r2SCAN molecular dynamics predicts that one impact of a neutral 25 eV N atom on bare monoclinic HfO2(-111) (incident along the normal, on a line that passes 0.80 Å from O 1.2 Å below the top and 1.59 Å from Hf 1.2 Å below the top, slab at 0 K, at the moment of the greatest force on the projectile) (remark: one trajectory, not a mean) has an instantaneous force on the projectile of 37.6 eV/Å, a distance between the projectile and the nearest O atom of 1.03 Å and a depth z of the projectile (z = 0 at the topmost host atom, z > 0 below) of 0.66 Å.